Computed values

r2SCAN, with faces that a learned potential relaxed and DFT didn't predicts that Ta4SbSe [No. 51] has a formation energy of a 5 nm nanoparticle from MLIP-relaxed slabs (no DFT relaxation) of -0.157 eV per atom.